Compound & Symmetry & System & measured & Functional & Calculated band gap [eV] \\
\hline
InGa$_{2}$AlO$_{6}$ & #15 & - & - & DD-RSH-CAM with spin-orbit coupling & 5.38 \\
Ba$_{2}$SiS$_{4}$ & #62 & - & - & HSE06 hybrid DFT & 4.10 \\
NaSr$_{2}$Co$_{8}$Al$_{8}$ & #123 & - & - & r2SCAN meta-GGA & 0.00 \\
Ca$_{11}$Pb$_{2}$Ge$_{17}$O$_{48}$ & #1 & - & - & HSE06 hybrid DFT & 3.53 \\
Au$_{4}$Ti$_{10}$N$_{7}$ & #164 & spin-unpolarized & - & r2SCAN meta-GGA & 0.00 \\
SiO2 & Pm-3m & - & SiO2 (α-quartz, P3121): band gap 8.9 eV & DD-r2SCANH & 11.53 \\
Bi$_{2}$Mg$_{8}$Te$_{5}$ & #156 & - & - & HSE06 hybrid DFT & 1.40 \\
ScAlO$_{3}$ & #194 & - & - & r2SCAN meta-GGA & 3.98 \\